Calculations on the gas-phase reaction GeMe3(hmds) → GeMe3 + hmds (hmds: bis(trimethylsilyl)amido) with a collision-limit estimate on PBE0-D3(BJ) (remark: not checked against measurements) yield an upper-limit estimate of log10(k∞ / s⁻¹) at T = 200 °C of -18.9, an upper-limit estimate of log10(k∞ / s⁻¹) at T = 300 °C of -11.9 and an upper-limit estimate of log10(k∞ / s⁻¹) at T = 400 °C of -7.0. Calculations on Ir substituting for Ta at the unstable stacking fault for 1/2[1-11] slip on (110) in tantalum metal (Im-3m) with r2SCAN meta-GGA yield a Q_Bader(Ir), site nearest the fault plane of -1.96 e, a distance between iridium and its closest atom, for Ir on the site nearest the fault plane of 2.714 angstrom, a Bader charge of Ir far from the fault of -1.98 e, a dNN(Ir) far from the fault of 2.821 angstrom and a relaxation volume far from the fault of -5.6 Å3. With transition-state theory on rev-vdW-DF2//r2SCAN+rVV10, we obtain for the reaction Si-H* + AlMe3 → Si-AlMe2* + CH4 (ligand exchange on a hydrogen-ended surface) on Si0.5Ge0.5(100)-(2×1), with one H on each dimer atom (1.22 nm² cell) (remark: not checked against measurements; one random arrangement of the alloy) a log10 r (r in s⁻¹ per free site), from the gas phase at 1 Torr and 100 °C of -6.1, a log10 r (r in s⁻¹ per free site), from the gas phase at 1 Torr and 200 °C of -4.7, a log10 r (r in s⁻¹ per free site), from the gas phase at 1 Torr and 300 °C of -3.8, a log10 r (r in s⁻¹ per free site), from the gas phase at 1 Torr and 400 °C of -3.1, a log10 k (s⁻¹) for barrier crossing from the adsorbed state, 100 °C of 0.6 and a log10 k (s⁻¹) for barrier crossing from the adsorbed state, 200 °C of 3.1. With LAK ΔSCF on r2SCAN geometries, we obtain for an O atom (neighbours Zn at 1.87 Å (which has 4 O), Zn at 1.92 Å (4 O), In at 2.12 Å (5 O); 3.22 Å from the defect) at an O vacancy (charge +2; the missing O was bonded to 1 In, 1 Ga and 2 Zn; nearest metals Zn at 2.4 Å, Zn at 2.4 Å, Ga at 2.6 Å, Zn at 3.3 Å and Ga at 3.4 Å) in a-In–Ga–Zn–O with cation ratio In:Ga:Zn = 1:1:2 (remark: not checked against measurements; a learned potential made the glass; includes a lasting rearrangement of the glass; without the cell's charged background, about 0.2 eV higher per unit of positive charge) a ΔEB(O 1s) with respect to the pristine-film O average of -0.95 eV. With transition-state theory on r2SCAN+rVV10 (no better than guessing on published processes), we obtain for the initial uptake of (2,4-dimethylpentadienyl)(ethylcyclopentadienyl)ruthenium after the inhibitor aniline (100 Pa; a layer with a one-molecule gap in each cell wherever it stays) on bare Ru(0001) versus amorphous SiO2 with 4.1 OH per nm² (precursor at 10 Pa) (remark: this method missed its lab check on sticking probabilities; first steps on ideal surfaces, not a film's selectivity; one patch of a glass that a learned potential made; the slab has a lower form; this approach missed its lab check on selectivity; uptake on Ru(0001) may be too high; uptake on SiO2 is rough) a log10 of the Ru(0001)/SiO2 uptake rate ratio at 250 °C of 7.1 and a log10 of the Ru(0001)/SiO2 uptake rate ratio at 350 °C of 5.8. Calculations on a shorted capacitor of polar (Pca21) Hf0.5Zr0.5O2 (111) between Rh(111) electrodes (6 cation planes thick, ordered alloy, fcc Rh strained to fit the film, abrupt single-domain model, polarization counted from cubic fluorite, polarized from bottom to top, with one O vacancy in the outermost layer at the bottom interface, one per 45 Å², neutral cell) with PBEsol with a finer k-mesh on r2SCAN+rVV10 geometries (remark: not checked against measurements) yield a vacancy formation energy E_f (O2 reference at 0 K, no correction) of 2.80 eV. Calculations on the gas-phase dissociation Si(CF3)3⁺ (rearranged) → Si(CF3)2⁺ (rearranged) + CF3 with ωB97M-V//ωB97X-D3(BJ) (remark: not checked against measurements) yield a ΔE_diss(0 K) of 3.88 eV. Calculations on F bound to the Ta vacancy in tantalum heminitride (P-31m) with r2SCAN meta-GGA (remark: not checked against measurements) yield a common logarithm of the vacancy content per matrix atom that puts half of the F in F–vacancy complexes at 100 °C of -34.6, a common logarithm of the vacancy content per matrix atom that puts half of the F in F–vacancy complexes at 400 °C of -19.4 and a common logarithm of the vacancy content per matrix atom that puts half of the F in F–vacancy complexes at 800 °C of -12.4. With scalar-relativistic LDA, we obtain for an isolated neutral Sn–Te atom pair (lowest electronic state obtained, classical binary collision, repulsive part of the potential only, energy in the centre-of-mass frame) (remark: not checked against measurements) a MTCS at 100 eV of 5.56 Å², a MTCS at 300 eV of 3.64 Å², a MTCS at 1000 eV of 2.08 Å² and a MTCS at 3000 eV of 1.12 Å². With HSEsol, we obtain for Mg on Ga's site next to interstitial H in beta-Ga2O3 (C2/m) (in its lowest form at each charge) (remark: the supercell may bias an open shell's anisotropy; not checked against measurements) a rate of change of the formation energy with equibiaxial tensile strain in (001), charge +1, Fermi level at the top of the valence band of -103 meV/% and a ∂E_form/∂ε for [100] uniaxial loading with free lateral relaxation, tensile strain positive, charge +1, Fermi energy at the VBM of -42 meV/%. With LAK on r2SCAN geometries, we obtain for a Ga atom (neighbours O at 1.81, 1.90 and 1.94 Å; nearest metal Ga at 3.06 Å; 1.97 Å from the defect) with the most spin in its sphere at an O vacancy (charge +1; the missing O was bonded to 3 Ga; nearest metals Ga at 1.6 Å, Ga at 2.0 Å, Ga at 2.1 Å, Zn at 3.1 Å and Ga at 3.1 Å) in amorphous Ga-Zn oxide (Ga:Zn = 5:1) (remark: not checked against measurements; a learned potential made the glass; the isotropic part lacks core polarization; this form is never the stable one in HSE06) an isotropic component of the ⁶⁹Ga hyperfine coupling tensor of 3363 MHz, a principal hyperfine parameter Aii(⁶⁹Ga), smallest by absolute value of 3284 MHz, a ⁶⁹Ga HFC tensor principal value of intermediate magnitude of 3285 MHz and a largest-magnitude principal value of the ⁶⁹Ga hyperfine tensor of 3520 MHz. Calculations on the reaction SiH2ClI(g) → SiHClI(g) + H(g) with r2SCAN-D4//ωB97X-D3(BJ) (remark: not checked against measurements) yield a BDE(0 K) of 3.57 eV. With r2SCAN meta-GGA, we obtain for an O dangling bond (backed by one Si) near the interface of SiO2 on Si(001) (3.8 Å into the amorphous SiO2 from interface 1, total charge 0, reaction: O-H → bare O + H on a nearby anion) (remark: one path at one site in one model; a route with other bond changes is lower; only H's modes are counted; not checked against measurements) a zero-point energy correction to the forward activation energy, with hydrogen of -0.101 eV, a ZPE correction to the forward barrier (D) of -0.071 eV, a ZPE(transition state) − ZPE(final state) for hydrogen of -0.120 eV, a change in reverse barrier height due to zero-point energy, D case of -0.085 eV, a ZPE correction to ΔE_rxn with ordinary hydrogen (protium) of 0.020 eV and a ΔZPE of reaction for D of 0.014 eV. With PBEsol + Kubo-Greenwood, we obtain for a random distribution of molybdenum vacancies in moly disilicide (I4/mmm) (10% of Mo sites, equivalent to 3.2 per 100 total lattice sites, no thermal vibrations, isotropic average) (remark: not checked against measurements; over 15% unsure, as the sampled cells differ; the extrapolation to zero broadening is over 20% unsure; the cells have too few levels near the Fermi level for a sure extrapolation; the true value may be far higher, owing to localization; the host has few or slow carriers, so it may be off severalfold) a residual resistivity ρ0 of 704 μΩ·cm and a residual resistivity per unit defect concentration of 220 μΩ cm per % of sites. Calculations on a TiO2/HfO2 superlattice (anatase structure, (001) orientation) (layer thicknesses of 1 and 1 cation planes, stress-free C2 structure) with DFT (PBEsol) (remark: not checked against measurements) yield a minimum Γ-point optical phonon wavenumber (12-atom cell, without LO/TO splitting) of 93 1/cm and a highest long-wavelength optical phonon frequency (12-atom cell, no longitudinal-transverse splitting) of 848 1/cm. With r2SCAN+rVV10, we obtain for the band of the bend of CH bonded to two C (the 4th highest in wavenumber of 7 such; 2 modes per cell) at the reacting site after the step O-H* + SiPh(OMe)3 → O-SiPh(OMe)2* + MeOH on (101)-oriented alpha-cristobalite SiO2 with 4.9 Q3 Si-OH surface sites per nm² (slab model with a cell area of 1.6 nm²) (remark: such values missed their lab check in r2SCAN+rVV10; the product may have lower forms) a harmonic frequency ω of the band's lowest-frequency mode of 994 1/cm and a ν̃_harm of the band's highest-wavenumber component of 1020 1/cm. Calculations on a Pb dopant on an In site in cubic indium(III) phosphide (F-43m) (N_defect = 1e20 cm^-3, charge state +1, free-carrier scattering omitted) with PBEsol (partly with r2SCAN force constants) + T-matrix and Boltzmann transport (remark: the same calculation in r2SCAN missed its lab check on dopants that give free carriers) yield a κL (300 K, defect mass perturbation only) of 24.8 W/mK. With ωB97M-V//ωB97X-D3(BJ), we obtain for the dissociation of an isolated SnH3(OH) molecule into SnH2(OH) and H⁻ upon capture of a free electron (remark: not checked against measurements) a reaction threshold energy from thermochemistry at 0 K of 2.37 eV. With rev-vdW-DF2 on r2SCAN+rVV10 geometries, we obtain for one W atom on free-standing monolayer 1H-WSe2 with a vacancy of one W and three of its Se neighbours (cut from the upper face) (remark: not checked against measurements; leaving the opening costs more) a ΔE‡ for passage through the sheet from the most stable site of 1.47 eV. With binary-encounter-Bethe (BEB) theory on Hartree-Fock orbitals with an ωB97M-V threshold, we obtain for gaseous BS (name: boron monosulfide) (remark: not checked against measurements) an electron-impact TICS at 12 eV of 0.181 Å², an electron-impact TICS at 15 eV of 1.09 Å², an electron-impact TICS at 20 eV of 2.53 Å², an electron-impact TICS at 30 eV of 4.21 Å², an electron-impact TICS at 50 eV of 5.32 Å² and an electron-impact TICS at 70 eV of 5.38 Å². With r2SCAN+rVV10, we obtain for the reaction Hf* + 4 F* + 4 Al(CH3)3(g) → Hf(CH3)4(g) + 4 AlF(CH3)2(g) at the added Hf atom (originally bonded to 6 F) on HfF4(100) with a single HfF4 unit added (in-plane supercell area: 1.52 nm2) (remark: this method missed its lab check on which materials etch) an overall reaction energy per removed atom of 3.29 eV. With LAK, we obtain for interstitial Cl in a stack of monoclinic ZrO2(010) between TiN(001) electrodes with 5.5 extra O per nm² (at interface 1, 2.3 Å away from the last atomic plane of the electrode, 9.2×10¹³ cm⁻²) (remark: one site in one model; only its sign was checked against measurements) an electron barrier shift (positive for an increase in effective work function) of 0.06 eV. With harmonic transition-state theory on r2SCAN+rVV10//rev-vdW-DF2, we obtain for the decomposition of chemisorbed or physisorbed AlBrCl3 to surface-bound AlCl3 and Br on Al/Sc-terminated Al3Sc(111) (remark: the same calculation in rev-vdW-DF2 missed its lab check on barriers) a log10 kf(200 °C) in s⁻¹ of 10.0, a log10 kf(300 °C) in s⁻¹ of 10.4, a log10 kf(400 °C) in s⁻¹ of 10.7 and a base-10 logarithm of the per-site reverse rate constant in s⁻¹ at 300 °C and unit coverages of 3.8. Calculations on C2H2 on Ir(211) with rev-vdW-DF2 yield a ΔZPE_ads of 0.1 eV, a net charge of the adsorbed species by Bader analysis of -0.33 e, a work function change upon adsorption at one adsorbate per 1.09 nm² of -0.27 eV and a highest harmonic vibrational frequency of the adsorbate of 2990 1/cm. With r2SCAN-D4//PBE0-D3(BJ), we obtain for the gas-phase reaction Zn(NMe2)2 + H2O → Zn(NMe2)(OH) + HNMe2 (remark: not checked against measurements) an enthalpy of reaction at 298 K of -26.7 kJ/mol. With DD-RSH-CAM, we obtain for interstitial Co in h-boron nitride (remark: a lower state may be missing; this method missed its lab check on levels) a photoluminescence linewidth at 300 K for recombination of a conduction-band electron with the defect in charge state +2 of 0.56 eV. With r2SCAN+rVV10, we obtain for the reaction B-O + HF → B-F + H-O of one molecule with one B-O bond in BSG (Si30B8O72, B:Si = 4:15) (at one 1.38 Å bond picked for a low product, with the attacked B bonded to 3 O, and the leaving O to 2 B at an angle of 130° to the bond, before the molecule comes) (remark: the glass is a bond-switching model) a net charge on the attacked B by Bader partitioning of 2.43 e and a q_Bader(leaving O) of -1.63 e. With rev-vdW-DF2//r2SCAN+rVV10, we obtain for the removal of one surface atom as ZnBr2(g) on surface obtained from bare a-InGaZnO4 by exchanging 3.4 O per nm² for 2 Br apiece (in-plane supercell area: 1.16 nm2) (remark: not checked against measurements; a rebuilt layer, which a real surface needn't reach; an upper bound; one patch of a glass that a learned potential made) a ΔE_removal at the most favorable site found, with any ligands drawn from the surface of 2.15 eV. With r2SCAN meta-GGA, we obtain for Sc-doped rocksalt GaN with 41.7% of the cation sites substituted (0 GPa, Ga28Sc20N48 quasirandom supercell, single configuration) a lattice parameter a of 4.349 angstrom. With PBE0-D3(BJ)//ωB97X-D3(BJ), we obtain for the gas-phase protolysis SiF4 + CH3OH → SiF3OCH3 + HF a ΔH_rxn at 298 K of 25.4 kJ/mol. With r2SCAN+rVV10, we obtain for the reaction SiH2Cl2(g) → SiH2Cl* + Cl* (dissociative adsorption; SiH2Cl goes to the P atom and Cl to the Si atom) at the two atoms of one dimer (bare Si and bare P) on H/Si(001)-(2×1), H-covered everywhere but the reaction site (2.36 nm² simulation cell) a formed Si-P bond length in the final state (FS) of 2.25 angstrom and a formed Cl-Si bond length in the final state (FS) of 2.08 angstrom. Calculations on Pt_Al at the (110) APB in rhodium aluminide (Pm-3m) (fault vector 1/2[1-11], slid laterally off the ideal configuration) with PBEsol on r2SCAN geometries (remark: not checked against measurements; the reference site may not be converged) yield a ΔE_seg (site adjacent to the fault plane, nearest position, negative = segregation favored) of -0.180 eV.